formula  symmetry  method  remark  result
film of Cs₂TeBr₆(111) on SnS(100)  -  r²SCAN+rVV10 with HSE06 band edges  this method missed its lab check  conduction band offset ΔEc (positive if lower in SnS) -0.43 eV
IrPt  R3̄m, no. 166  r2SCAN  -  EFG tensor eigenvalue Vzz for Ir 3.31 ×10²¹ V/m²; asymmetry parameter η of the Ir EFG tensor 0.00; Ir quadrupolar coupling constant CQ (absolute value) 65.3 MHz; frequency of the uppermost Ir NQR line 32.7 MHz; EFG tensor eigenvalue Vzz for Pt 2.00 ×10²¹ V/m²; asymmetry parameter η of the Pt EFG tensor 0.00
MgNi3B  Pm-3m  r2SCAN  -  shear modulus G 72.2 GPa; Young's modulus 189 GPa; universal elastic anisotropy index 1.5
MgFe₂SnO₆  R3, no. 146  r²SCAN+SOC  -  magnetic anisotropy constant K -0.074 MJ/m³; magnetocrystalline anisotropy energy -0.025 meV per magnetic atom